Computed values

Q: What does PBE+D3(BJ) give for a free-standing 2D crystal of Bi2SeTe2?
A: The ionization energy is 5.4 eV.

Task: estimate the PBE+D3(BJ) result for a free-standing 2D crystal of BiSbTe3 (two layers, turned 180°, Te over a deeper Te).
Answer: ionization energy 4.8 eV

Task: estimate the LDA result for a free-standing 2D crystal of gallium selenide (GaSe) (two layers, turned 180°, Se over Se).
Answer: ionization energy 5.6 eV

Q: What does r²SCAN+rVV10 give for a free-standing 2D crystal of WSeTe (remark: doubtful)?
A: The ionization energy is 4.7 eV.